Calculated properties

Q: What does RPBE give for Sb at the coincidence interface of Cu(111) with Ru(0001) (one solute atom per 0.72 nm², matched at 13:12 surface cells, rotated by 16.1°, Ru strained by -2.7% and -2.7%) (remark: the same calculation in r2SCAN missed its lab check; an idealized interface, with no sites tried inside the Ru; the conductor would break within itself first)?
A: The Rice-Wang change in work of separation per solute atom, solute on the Ru fracture surface (negative if embrittling) is -1.64 eV.

Experiment gives CdTe (F-43m) a defect level above the valence band of 0.147 eV (for Cu, acceptor, substitutional, photoluminescence).
Task: estimate the DD-r²SCAN result for Cu on Cd's site in zinc-blende CdTe (F-43m) (in its lowest form at each charge) (remark: not checked against measurements).
Answer: transition level ε(-1/0) measured from the VBM 0.39 eV, pressure coefficient of the (0/-1) transition level relative to the valence band maximum -12 meV/GPa and pressure coefficient of the depth of the (0/-1) charge transition level below the conduction band edge 96 meV/GPa

Q: What does PBEsol ΔSCF on HSE06 geometries give for a Si atom (bonded to 3 Si at 2.34 to 2.40 Å and 1 As at 2.39 Å; bonded to the added As; 1.9 Å into the Si from the interface) at a Si dangling bond (backed by three Si, a model of the Pb1 centre) with As in place of the Si (charge 0; 0.5 Å into the Si from the interface) in a stack of Si(001)–SiO2 interface (remark: atoms' shifts narrowly missed their lab check; one small model of the interface; the frozen core made Si's shifts 12% too large in test molecules)?
A: The Si 2p core-level shift (CLS) referenced to the same atom in the defect-free cell is 0.24 eV, the Si 2p ΔBE, initial-state part (with defect minus without, same atom) is 0.28 eV and the final-state (screening) contribution to the Si 2p binding energy shift relative to the same atom in the defect-free structure is -0.04 eV.

Q: What does RPBE on r²SCAN geometries give for Ca migration by the vacancy mechanism in NbC (Fm-3m) (on Nb's site, paired with a vacancy of Nb) (remark: the same calculation in r2SCAN missed its lab check; the ideal crystal is unstable in this method)?
A: The activation energy for diffusion with a frozen-in vacancy concentration is 4.84 eV.

Task: estimate the HSE06 on r²SCAN geometries result for beryllium-doped 4H-SiC (P6_3mc) with [Be_C] = 7.6×10²⁰ cm⁻³ (1.56% of that sublattice) (ordered array of neutral impurities on quasi-cubic (k) sites, 4 nearest-neighbor Si, pure host's r2SCAN lattice, local symmetry 3m, spin-orbit coupling neglected) (remark: not checked against measurements).
Answer: calculated undoped host band gap 3.136 eV

Q: What does r²SCAN+rVV10 give for an orthorhombic (Pca2_1) Hf0.5Zr0.5O2(001) ferroelectric capacitor with W(110) electrodes at zero bias (8 cation planes thick, ordered alloy, bcc W strained to fit the film, abrupt single-domain model, polarization counted from cubic fluorite, with Mg in place of all the outermost cations and 1 O removed for each outermost cation at its top interface, polarized away from the top interface) (remark: not checked against measurements; the film became distorted at an interface)?
A: The E_⊥ in the film (normal to the film plane, negative if opposing P) is -4.3 MV/cm.

Task: estimate the r²SCAN+rVV10 result for N-doped Pca2₁ HfO2 with N substituting on 3.12% of the anion sublattice and compensating O vacancies on 1.56% of O sites (Hf32O61N2 cell, single-domain (001) film at 0% equibiaxial strain, index 1 for the long axis and 3 for the direction of polarization with respect to fluorite) (remark: not checked against measurements).
Answer: d33,f (clamped film, out-of-plane) -2.62 pm/V

Q: What does ωB97M-V//r²SCAN+rVV10 give for the reaction In(CH3)2* → InCH3* + CH3* (decomposition of an adsorbed fragment; the group's CH3 moves to a surface Al atom that is three or more bonds from its site, and its In atom bonds to a surface As atom that is two bonds from its site) at two bonded surface atoms (Al-CH3 and As-In(CH3)2) on otherwise bare AlAs(110) (periodic surface cell, 1.36 nm²) (remark: not checked against measurements)?
A: The energy of the products relative to the reactants is 0.21 eV and the ΔE_rxn, product at the best site found is -0.26 eV.